Q: What does CCSD(T)//ωB97X-D3(BJ) give for the gas-phase dissociative ionization e⁻ + HfCp(NH2)2 → Hf(NH2)2⁺ + Cp + 2 e⁻ (remark: not checked against measurements)?
A: The thermodynamic threshold (T = 0 K) is 10.67 eV.

Q: What does CCSD(T)//ωB97X-D3(BJ) give for the gas-phase dissociative electron attachment e⁻ + La(NMe2)2(OH) → La(NMe2)(OH)⁻ + NMe2 (remark: not checked against measurements)?
A: The thermodynamic threshold (T = 0 K) is 2.60 eV.

Task: estimate the B2GP-PLYP-D3(BJ)//ωB97X-D3(BJ) result for the gas-phase dissociative ionization e⁻ + Pt(CO)2(py) → Pt(CO)(py)⁺ + CO + 2 e⁻ (py: pyridine) (remark: not checked against measurements).
Answer: thermodynamic threshold (T = 0 K) 8.36 eV

Q: What does ωB97M-V//ωB97X-D3(BJ) give for the gas-phase dissociative ionization e⁻ + Ti(NMe2)3(OSiH3) → Ti(NMe2)3 + SiH3O⁺ (rearranged) + 2 e⁻ (remark: not checked against measurements)?
A: The thermodynamic threshold (T = 0 K) is 11.37 eV.

Q: What does CCSD(T)//ωB97X-D3(BJ) give for the gas-phase dissociative ionization e⁻ + CoMe(CO)3 → Co(CO)3 + CH3⁺ + 2 e⁻ (remark: not checked against measurements; some of this molecule's thresholds have a large triples correction; a ground state's spin is unsure; spin-contaminated)?
A: The thermodynamic threshold (T = 0 K) is 11.95 eV.

Task: estimate the r²SCAN-D4//ωB97X-D3(BJ) result for the gas-phase dissociative ionization e⁻ + MnCp(CO)(CNMe) → MnCp(CO) + CNMe⁺ + 2 e⁻ (CNMe: methyl isocyanide) (remark: not checked against measurements; a ground state's spin is unsure).
Answer: thermodynamic threshold (T = 0 K) 12.72 eV

Task: estimate the CCSD(T)//ωB97X-D3(BJ) result for the gas-phase ion-pair formation e⁻ + Se(NEt2)(OH) → Se(NEt2)⁺ + OH⁻ + e⁻ (remark: not checked against measurements).
Answer: thermodynamic threshold (T = 0 K) 8.22 eV

Task: estimate the CCSD(T)//ωB97X-D3(BJ) result for the gas-phase ion-pair formation e⁻ + AsCl2(SMe) → AsCl2⁻ + SMe⁺ (rearranged) + e⁻ (remark: not checked against measurements; a ground state's spin is unsure).
Answer: thermodynamic threshold (T = 0 K) 8.58 eV

Q: What does ωB97M-V//ωB97X-D3(BJ) give for the gas-phase dissociative ionization e⁻ + S(OH)(OtBu) → S(OtBu) + OH⁺ + 2 e⁻ (remark: not checked against measurements)?
A: The thermodynamic threshold (T = 0 K) is 16.10 eV.

Task: estimate the B2GP-PLYP-D3(BJ)//ωB97X-D3(BJ) result for the gas-phase dissociative ionization e⁻ + Pt(CO)2(PMe3) → Pt(CO)(PMe3) + CO⁺ + 2 e⁻ (remark: not checked against measurements).
Answer: thermodynamic threshold (T = 0 K) 15.02 eV

Q: What does r²SCAN-D4//ωB97X-D3(BJ) give for the gas-phase dissociative electron attachment e⁻ + Co(CO)2(NO)(thf) → Co(CO)(NO)(thf)⁻ (as loosely held pieces) + CO (thf: tetrahydrofuran) (remark: not checked against measurements)?
A: The thermodynamic threshold (T = 0 K) is 0.89 eV.

Task: estimate the r²SCAN-D4//ωB97X-D3(BJ) result for the gas-phase dissociative electron attachment e⁻ + VCl3(OSiMe3) → VCl2(OSiMe3)⁻ + Cl (remark: not checked against measurements).
Answer: thermodynamic threshold (T = 0 K) 1.62 eV

Task: estimate the r²SCAN-D4//ωB97X-D3(BJ) result for the gas-phase dissociative ionization e⁻ + Pt(C2Me2)(CO)2 → Pt(C2Me2)(CO) + CO⁺ + 2 e⁻ (C2Me2: 2-butyne) (remark: not checked against measurements).
Answer: thermodynamic threshold (T = 0 K) 15.45 eV

Task: estimate the CCSD(T)//ωB97X-D3(BJ) result for the gas-phase dissociative electron attachment e⁻ + Sb(NMe2)3 → Sb(NMe2)2 + NMe2⁻ (remark: not checked against measurements).
Answer: thermodynamic threshold (T = 0 K) 1.92 eV

Q: What does r²SCAN-D4//ωB97X-D3(BJ) give for the gas-phase dissociative electron attachment e⁻ + TiPh(OMe)3 → Ti(OMe)3⁻ + Ph (remark: not checked against measurements)?
A: The thermodynamic threshold (T = 0 K) is 2.90 eV.

Q: What does r²SCAN-D4//ωB97X-D3(BJ) give for the gas-phase reaction e + Cr(C6H6)(CO)3 → CO⁺ + Cr(C6H6)(CO)2 + 2e (remark: not checked against measurements; the double hybrid and the other functionals disagree; a ground state's spin is unsure)?
A: The thermodynamic threshold (T = 0 K) is 16.11 eV.